DFT results

LiO (space group P42/mnm), at a pressure of 3 GPa / r2SCAN / unit-cell edge length a 4.581 Å / lattice parameter c 3.459 Å / theoretical density 2.099 g cm⁻³ / ⟨dNN⟩ 1.696 Å / minimum distance from O to its nearest neighbors 1.508 Å / longest O bond length in the first coordination shell 1.508 Å; vs experiment: LiO (P63/mmc) at ambient pressure: density = 2.297 g/cm³
alpha-Al, uniaxial strain ε = -3.6% along [111] / OFR2 (remark: doubtful: the k-mesh, or the interpolation on it, may be too coarse) / energy relative to the unstrained structure 11.33 meV/atom / stress along the uniaxial loading direction (positive for tension) -6.350 GPa